| Formula | Space group | System | Theory | Result |
|---|---|---|---|---|
| Ag3 Ba2 Mg1 Zn4 | P-4m2, no. 115 | neutral Ag<sub>i</sub>, simulation box of 30 atoms | MGGAC | density of states within about 0.4 eV of the Fermi level 0.536 states/eV per atom |
| Al3 Co2 Ir1 | P4/mmm, no. 123 | In<sub>Ir</sub>, 1 in every 4 substituted | BEEF-vdW | density of states within about 0.4 eV of the Fermi level 0.421 states/eV per atom; spin polarisation near the Fermi level 17.33 %; largest spin moment on one atom 0.524 μB |
| Al4 Ge2 Mg2 Rh1 | C2/m, no. 12 | neutral V<sub>Ge</sub>, simulation box of 36 atoms | HSE06 | density of states within about 0.4 eV of the Fermi level 0.204 states/eV per atom |
| B1 Ce1 Ni4 | P6/mmm, no. 191 | neutral V<sub>B</sub>, simulation box of 36 atoms | PBEsol | density of states within about 0.4 eV of the Fermi level 1.317 states/eV per atom |
| Ag2 Co5 Ni1 | Cm, no. 8 | neutral V<sub>Co</sub> (site 2 of 5), simulation box of 24 atoms | PBEsol | density of states within about 0.4 eV of the Fermi level 1.086 states/eV per atom; spin polarisation near the Fermi level -68.84 %; net spin moment of the cell 25.25 μB; largest spin moment on one atom 1.762 μB |
| Ba1 Ir2 | P4<sub>3</sub>32, no. 212 | Si<sub>Ir</sub>, 1 in every 16 substituted | HSE06 | density of states within about 0.4 eV of the Fermi level 0.429 states/eV per atom |
| Ag7Al3 | P-1 | Pb substituting for Al (next to 12 Ag), 1 in 9 | HSE12s | density of states within about 0.4 eV of the Fermi level 0.240 states/eV per atom |
| Cu2 In2 Ni1 Pd1 Zr2 | P-4m2, no. 115 | Cd<sub>Cu</sub> (site 2 of 2), 1 in every 8 substituted | HISS | density of states within about 0.4 eV of the Fermi level 0.246 states/eV per atom |